monoclinic PbB2Se4 in #14 was studied in DFT (r2SCAN), where its volume equals 23.2 Å³/atom. the (0001) rhombohedral Zn3Cr3O8 surface in #166 was studied in r²SCAN+rVV10, where its surface energy equals 1.46 J/m2. monoclinic Li2CoSnO4 in #10 was studied in r²SCAN+U, where its density equals 5.34 g/cm³ and its energy above competing phases equals 17 meV/atom. V_Co⁰ in tetragonal Fe3Co4Al in #123 (Co-rich) was studied in DFT (r2SCAN), where its formation energy equals 1.99 eV.